Within r2SCAN+rVV10, SrSnSe2 (P4/mmm, no. 123) is found to have a cell volume per atom of 28.7 Å³/atom.